Calculated properties

* NbNi2Zn3 [No. 123]: PET-OMat-S (machine-learned potential) frequency of the lowest Γ-point optical mode (negative values denote imaginary frequencies) 113.0 cm-1